Simulation summary

| crystal | system | method | remark | ETS relative to the separated reactants [eV] | transition-state energy relative to the adsorbed state [eV] | increase in TS energy caused by the inhibitor, relative to the uninhibited surface, each at its best site [eV] |
|---|---|---|---|---|---|---|
| a-SiO₂ (4.1 OH/nm²) | reaction O-H* + Hf(OiPr)4 → O-Hf(OiPr)3* + iPrOH (Hf(OiPr)4 = tetraisopropoxohafnium) at a full inhibitor layer of bis(dimethylamino)dimethylsilane (bound by SiMe2(NMe2)2 + H* → SiC4H12N* + C2H7N; 2.1 per nm²), surface cell area 1.45 nm² | rev-vdW-DF2//r²SCAN+rVV10 | not checked against measurements; an unconfirmed saddle; one patch of a glass that a learned potential made; the slab has a lower form | 0.08 | 0.99 | 1.25 |